DFT results

transition-state theory on HSE06-D3(BJ)//r2SCAN+rVV10 gives the reaction imidazole* → imidazole at a full inhibitor layer of imidazole (bound by imidazole + OH* → C3H3N2* + H2O; 3.3 per nm²) on amorphous HfO2 with 6.7 OH per nm² (1.19 nm² cell) (remark: r2SCAN+rVV10 missed its lab check on layers' densities and losses; no saddle was found; one patch of a glass that a learned potential made; the loss may only thin the layer; with estimated vibrations) a log10 of net reaction events per site per second at 150 °C, disregarding competing reactions of -3.9, a log10 of net reaction events per site per second at 250 °C, disregarding competing reactions of 0.3, a log10 of net reaction events per site per second at 350 °C, disregarding competing reactions of 3.1 and a log10 of net reaction events per site per second at 450 °C, disregarding competing reactions of 5.1.